| Crystal | Symmetry | Functional | Range-separation parameter [Å⁻¹] |
|---|---|---|---|
| natroxalate (Na₂C₂O₄) | - | a fit to the RPA's screening (on r²SCAN's bands) | 1.41 |
| C₅N₆ | P3₂21 | a fit to the RPA's screening (on r²SCAN's bands) | 1.27 |
| RbAlF₄ | P6̄2m | a fit to the RPA's screening (on r²SCAN's bands) | 1.46 |
| ScGaO₃ | R3̄ | a fit to the RPA's screening (on r²SCAN's bands) | 1.48 |
| Sr₂Y₂O₅ | Pbam | a fit to the RPA's screening (on r²SCAN's bands) | 1.36 |
| Ti₂SnO₆ | P4₂/mnm | a fit to the RPA's screening (on r²SCAN's bands) | 1.42 |
| CsHS₃ | P2₁ | a fit to the RPA's screening (on r²SCAN's bands) | 1.20 |
| stibnite Sb₂S₃ | - | a fit to the RPA's screening (on r²SCAN's bands) | 1.23 |
| Na₂W₂O₇ | P1̄ | a fit to the RPA's screening (on r²SCAN's bands) | 1.34 |
| La2Zr2O5Se2 | I4/mmm | a fit to the RPA's screening (on r²SCAN's bands) | 1.31 |
| Ca4Te3S | P-4m2 | a fit to the RPA's screening (on r²SCAN's bands) | 1.13 |
| zinc-blende CdTe | - | a fit to the RPA's screening (on r²SCAN's bands) | 1.13 |
| TiO₂ | P3̄m1 | a fit to the RPA's screening (on r²SCAN's bands) | 1.37 |
| Hg2ZnTe3 | Cc | a fit to the RPA's screening (on r²SCAN's bands) | 1.14 |
| ZnAlAsS | R3m | a fit to the RPA's screening (on r²SCAN's bands) | 1.22 |
| perovskite CaSnO₃ | - | a fit to the RPA's screening (on r²SCAN's bands) | 1.44 |
| ZnAlON | Pmn2₁ | a fit to the RPA's screening (on r²SCAN's bands) | 1.41 |
| wurtzite-derived Zn₃WN₄ | - | a fit to the RPA's screening (on r²SCAN's bands) | 1.40 |
| CaHf(AsO4)2 | C2/m | a fit to the RPA's screening (on r²SCAN's bands) | 1.38 |
| SnGeS3 | P21/c | a fit to the RPA's screening (on r²SCAN's bands) | 1.21 |
| ordered Sc₀.₂₅Al₀.₇₅N | Pmn2₁ | a fit to the RPA's screening (on r²SCAN's bands) | 1.38 |
| GaSiO₃ | P3̄1m | a fit to the RPA's screening (on r²SCAN's bands) | 1.42 |
| ordered CdGeAs₁.₅P₀.₅ | C2 | a fit to the RPA's screening (on r²SCAN's bands) | 1.19 |
| NbSb₃O₇ | P1̄ | a fit to the RPA's screening (on r²SCAN's bands) | 1.29 |
| ordered In₀.₅Al₀.₅P | P4̄m2 | a fit to the RPA's screening (on r²SCAN's bands) | 1.21 |
| YScSe₃ | Pnma | a fit to the RPA's screening (on r²SCAN's bands) | 1.26 |
| CaMg₂As₂ | P3̄m1 | a fit to the RPA's screening (on r²SCAN's bands) | 1.17 |
| PrInO₃ perovskite | - | a fit to the RPA's screening (on r²SCAN's bands) | 1.39 |
| In5As3Se3 | Pmm2 | a fit to the RPA's screening (on r²SCAN's bands) | 1.14 |
| Pb₂PtO₆ | Pnnm | a fit to the RPA's screening (on r²SCAN's bands) | 1.29 |
| tetragonal zircon BiVO4 | I41/amd | a fit to the RPA's screening (on r²SCAN's bands) | 1.31 |
| zinc-blende ZnTe | - | a fit to the RPA's screening (on r²SCAN's bands) | 1.16 |